Simulation summary

Calculations on the gas-phase oxidative addition NbHCp2 + NH3 → NbH2(NH2)Cp2 with ωB97X-D3(BJ) yield a Nb Hirshfeld charge (first reactant) of 0.39 e, a r(N-H) for the reacting bond of reactant 2 of 1.01 angstrom, a Mayer bond order of the reacting N-H bond in the second reactant of 1.00 and a net atomic charge of N in the second reactant from Hirshfeld analysis of -0.33 e.